| compound | symmetry | case | functional | remark | result |
|---|---|---|---|---|---|
| cubic CaYRh2 | Fm-3m | - | GGA-PBEsol | - | ρ(300 K) 4 μΩ·cm |
| rhombohedral Al2B3P4N | R3m | - | GGA-PBEsol | - | near-Fermi-level density of states (DOS, window half-width ≈ 0.2 eV) 0.154 states/eV per atom |
| CaMgSi | P4/nmm | - | LDA | - | formation enthalpy -0.5 eV/atom |
| HfIr3 | Pm-3m | +1.5% shear strain between [001] and [110] | PET-OMat-S (machine-learned potential) | without LO-TO splitting | top zone-centre optical mode 172 1/cm |